First-principles data

crystal & space group & case & functional & remark & result \\
\hline
α-Al₂O₃ & - & vanadium substitutional on aluminum, isotropic average, defect density 1e20 cm-3, -1 charge state, 3 unpaired spins, electron-phonon scattering not included & HSE06 (partly with r2SCAN force constants) + T-matrix and Boltzmann transport & the same calculation in r2SCAN missed its lab check on dopants that give free carriers; the defect's scattering is probably a little low; leaves out scattering by the defect's spin or reorientation & κ_lat at 300 K with the defect modeled as a pure force-constant perturbation 34.7 W/m-K \\
the gas-phase reaction GaMe2(NEt2) → GaHMe2 + EtN=CHMe & - & - & transition-state theory on PBE0-D3(BJ) & not checked against measurements & log10[k∞(200 °C)/s⁻¹] -3.1; log10[k∞(300 °C)/s⁻¹] -0.2; log10[k∞(400 °C)/s⁻¹] 1.8 \\
amorphous SiBCN with 8% H (modelled as Si28B24N54C8H10) & - & reaction B-C + H2O → B-OH + H-C of one molecule with one B-C bond, at one 1.59 Å bond picked for a low transition state, with the attacked B bonded to 2 N and 1 C, and the leaving C to 3 B and 1 Si at angles of 99°, 116° and 126° to the bond & transition-state theory on r2SCAN+rVV10 & not checked against measurements; the glass is a bond-switching model; no tunnelling or back reaction & log10 of the attempt frequency in s⁻¹ at 25 °C, including the zero-point energy factor 15.4; log10 of the attempt frequency in s⁻¹ at 400 °C, including the zero-point energy factor 14.2; log10 of the attempt frequency in s⁻¹ at 900 °C, including the zero-point energy factor 14.0 \\
gas-phase dissociative ionization e⁻ + Ni(dmap)2 → Ni(dmap) + dmap⁺ (rearranged) + 2 e⁻ & - & dmap: 1-dimethylamino-2-propoxo & r2SCAN-D4//ωB97X-D3(BJ) & not checked against measurements & thermochemical threshold at 0 K 9.65 eV \\
Ru(0001) with one hcp-bound O atom per four top-layer Ru atoms (2×2 periodicity) & - & S atom (bonded to C, and to 2 Ru of the surface) of intact adsorbed COS, surface coverage 0.99 nm⁻² & RPBE ΔSCF on r2SCAN+rVV10 geometries & its lab check passed, but had no case like this; partly dissociated, with a bond stretched by over 18%; at best metastable, as a reacted form is lower & Fermi-referenced S 2p3/2 XPS binding energy calibrated to a single measured peak 162.09 eV \\
Ti(CH₃)F₃* → TiF₃* + CH₃* reaction on aluminum-terminated γ-TiAl(110) & - & - & optB88-vdW//rev-vdW-DF2 & the same calculation in rev-vdW-DF2 missed its lab check & barrier height from the adsorbed reactant to the transition state 1.01 eV \\
Si & - & arsenic–fluorine defect pair (As_Si–Fᵢ), charge 0, atom: F with 1 Si at 1.78 Å, part of the defect & r2SCAN ΔSCF & such values missed their lab check, which had only other elements; one k-point can split like atoms by about 0.3 eV & F 1s core-level binding energy shift relative to interstitial F in charge state +1 -3.65 eV; initial-state component of the F 1s XPS chemical shift, referenced to the fluorine interstitial in the +1 charge state -3.11 eV; final-state component of the F 1s CLS (vs. F_i with q = +1) -0.54 eV \\
glassy InGaZnO₄ & - & O atom (neighbours In at 2.08 Å (which has 5 O), In at 2.12 Å (4 O), In at 2.38 Å (4 O); H at 2.25 Å; 2.16 Å from the defect) at an O vacancy holding one H (charge -1; as H on metal; the missing O was bonded to 3 In and 1 Ga; nearest metals In at 1.6 Å, In at 1.8 Å, In at 2.2 Å, Zn at 3.5 Å and Ga at 3.6 Å) & HSE06 on r2SCAN geometries & such values missed their lab check; a learned potential made the glass; metals trap two of the electrons, and in HSE06 such forms are almost never as stable as charge +1 & ¹⁷O C_Q 5.14 MHz; asymmetry parameter of the nuclear quadrupole interaction 0.35 \\
gaseous Sb(SiH3)2⁻ & - & singlet, anion of: bis(silyl)antimony & ωB97X-D3(BJ) & - & distance from central Sb to ligand Si 2.488 angstrom; θ_Si-Sb-Si 87 deg \\
hydrogenated amorphous silicon carbonitride (SiCN:H) with 21% H (modelled as Si46N32C26H28) & - & one CO2 molecule, at one cell's lowest site, centred 2.38 Å from the nearest atom of the undisturbed glass, closest contact O to H 2.24 Å, at rest & r2SCAN+rVV10 & the glass is a bond-switching model; for the intact gas, which may also react with the glass & 7th largest harmonic wavenumber of the guest species with the host immobilized 90 cm^-1; 8th largest harmonic wavenumber of the guest species with the host immobilized 80 cm^-1; 9th largest harmonic wavenumber of the guest species with the host immobilized 40 cm^-1 \\
nitrided-SiO₂/Si(001) & - & Si dangling bond (backed by three Si, a model of the Pb1 centre) near the interface, distance from interface 2 into the Si: 0.6 Å & HISS & one site in one model; the same calculation in HSE06 failed its lab check & effective electron correlation energy, U_eff, of the defect in charge state 0 1.26 eV \\
TiLa₃Sb₅ & No. 193 & r2SCAN-optimized geometry & DFT (r2SCAN) & without dispersion, so weakly bound layers or chains may lie too far apart & average Fermi velocity 6.63 ×10⁵ m/s \\
a Si dangling bond (backed by two Si and one O) near the interface of HfO2/SiO2 on Si(001) & - & 0.5 Å into the Si from interface 4, the lower (001) face of Si against SiO2, total charge 0, reaction: Si-H + NH3 → Si-NH2 + H2 & HISS & one path at one site in one model; the molecule starts bonded to another atom; not checked against measurements & initial-state energy relative to the isolated neutral passivated site and gas-phase NH₃ -1.44 eV \\
gas-phase dissociation Si(nPr)(OMe)2 → Si(OMe)2 + nPr & - & - & PBE0-D3(BJ)//ωB97X-D3(BJ) & not checked against measurements & BDE at 0 K 1.65 eV \\
the gas-phase reaction WCl5 + cyclo[OSiH2OSiH2OSiH2] → W(OSiH2OSiH2OSiH2Cl)Cl4 & - & second reactant: a molecular model of a siloxane ring of three Si; surface modeled: silica & ωB97X-D3(BJ) & - & ΔS‡(298 K, 1 bar) relative to separated reactants on the doublet surface -184.1 J/(mol K); vibrational zero-point component of Δ‡H on the doublet PES referenced to the separated reactants 3.9 kJ mol⁻¹ \\
phi-In₂Ag & No. 140 & - & r2SCAN+SOC & not checked against measurements & total EPC strength λ 0.822; λtr along the a axis 0.755; λtr along the c axis 0.792; logarithmic average phonon frequency ω_log 6.88 meV \\
SiHCl₃(ads) on CoSi₂(110) with Co/Si termination & - & - & optB88-vdW//rev-vdW-DF2 & the same calculation in rev-vdW-DF2 missed its lab check; some starts fell apart, so it may be short-lived & adsorption energy ΔE_ads (exothermic negative) -0.53 eV; formation energy relative to HCl(g), SiH₄(g) and H₂(g) -3.02 eV \\
2H-MoSe2 & P63/mmc & interstitial Cu & DD-RSH-CAM & a lower state may be missing; a less sure level; may be too deep; less sure for a partly filled d or f shell; this method missed its lab check & (+/0) defect level above the top of the valence band 1.12 eV; (+/0) defect level below the bottom of the conduction band 0.26 eV \\
HfCp2Cl2 adsorbed on amorphous SiO2 with 4.1 OH per nm² & - & coverage 0.69 per nm², intact & r2SCAN+rVV10 & one small patch, and a learned potential made the glass; the surface is metastable, as it has a lower form & distortion energy of the surface on adsorption 0.20 eV; adsorbate distortion energy 0.05 eV; interaction energy (E_int) of the distorted fragments, adsorbate and surface -1.50 eV; Ec^nl contribution to E_ads -0.59 eV \\
second transition state in the aqueous cleavage of the P-O bond of PH(O)(OCH2CH3)-OCH2CH3 by OH⁻ & - & 3 further explicit waters, etchant at 1 mol/L, associative path; at this point: P-O breaks and 2 H transfers & ωB97M-V/SMD//B3LYP-D4 & - & WBI of the P–O bond to the leaving group 0.27; intrinsic atomic orbital partial charge on the central phosphorus atom 1.92 e; intrinsic atomic orbital (IAO) charge of the departing oxygen -0.72 e \\
a-Al₂O₃/β-Ga₂O₃(2̄01) & - & Ga atom (bonded to 1 H at 1.74 Å and 3 O at 1.79 to 1.82 Å; bonded to the added H; 0.6 Å into the β-Ga2O3 from the interface) at an O vacancy with added H (charge +1; 1.0 Å into the β-Ga2O3 from the interface) in a stack & r2SCAN ΔSCF on HSE06 geometries & atoms' shifts narrowly missed their lab check; one small model of the interface; the glass has partly ordered & defect-induced shift in the Ga 2p binding energy of the same atom 0.80 eV \\
gas-phase protolysis Rh(EtCp)(CO)2 + HI → RhI(CO)2 + EtCpH & - & EtCpH: 1-ethylcyclopentadiene & ωB97X-D3(BJ) & - & first reactant's reacting Rh–C bond length 2.22 angstrom; Mayer's bond order for the reacting rhodium-carbon bond in the first-listed reactant 1.67; Hirshfeld stockholder charge of the first reactant's rhodium atom 0.21 e; H–I bond length (reacting bond, second reactant) 1.61 angstrom; Mayer bond order (MBO) of the reactive H–I bond in the second reactant 0.99 \\
glassy Ga₂O₃ & - & O atom (neighbours Ga at 1.82 Å (which has 4 O), Ga at 1.89 Å (4 O), Ga at 2.11 Å (5 O); 2.31 Å from the defect) at an O vacancy (charge +2; the missing O was bonded to 4 Ga; nearest metals Ga at 2.1 Å, Ga at 2.2 Å, Ga at 2.3 Å, Ga at 2.4 Å and Ga at 3.3 Å), 1 eV broadening applied, energy calibrant: measured ZnO peak & r2SCAN with half a core hole & not checked against measurements; a learned potential made the glass & O K-edge absorption cross section at the 1st of 2 peaks 1.19 Mb; peak absorption cross section at the oxygen K edge (2nd peak out of 2) 1.09 Mb \\
GaN & No. 186 & Te_N at the (101̄0) IDB* inversion domain boundary, defect charge of +1 & DFT (r2SCAN) & - & Bader charge of Te at the site nearest the fault plane -0.71 e; d_min(Te–X) at the site nearest the fault plane, X = any neighboring atom 2.404 angstrom; QTAIM charge of Te at a site remote from the fault -0.68 e; nearest-neighbor distance of Te far from the fault 2.42 angstrom \\